vanadyl molybdate (VMoO₅), two-dimensional crystal, uniaxial strain ε_yy = +1%, y in-plane and ⊥ shortest lattice vector / HSE03 (remark: doubtful) / net moment: 0.14 μB per atom
intermetallic Li₉Pb₄ [P6₃/mmc, hexagonal] / RPBE / calculated band gap: 0.00 eV
cobalt platinum germanide (CoPtGe₃) [Pnma, orthorhombic] / PBE / largest spin moment on one atom: 0.370 μB
yttrium scandium aluminum nitride (YScAlN₃) [Imm2, orthorhombic] / LDA / calculated smallest direct gap: 0.916 eV
strontium carbide-I, uniaxial strain ∥ [110]: -1.5% / PBE / mean transverse strain: 0.213 %
InYAlN3 [P21] / PBEsol (remark: without LO-TO splitting) / top optical phonon: 698 cm⁻¹
SnWO5 [Pmn21], -4.5% biaxial strain in the (010) plane / PBE0@PBE / calculated smallest direct gap: 3.730 eV
Al₂CS [P3m1, trigonal] / PBEsol / energy of formation: -0.45 eV per atom
intermetallic RuRh [Cmmm, orthorhombic] / PET-OMat-S (machine-learned potential) / volume: 14.4 Å³ per atom
La2Co12As7 [P-6] / PBE / largest spin moment on one atom: 1.110 μB
beta-CuPd, (001) biaxial strain, ε = +2% / PBEsol / lowest optical phonon at the zone centre (negative if imaginary): 209.8 cm⁻¹
B2 YZn / PBEsol / density of states within about 0.2 eV of the Fermi level: 1.161 states/eV per atom / mean Fermi velocity: 2.794 10⁵ m/s / Drude plasma energy (mean over directions): 4.149 eV / resistivity times mean free path, ρλ (mean over directions): 10.01 10⁻¹⁶ Ω m²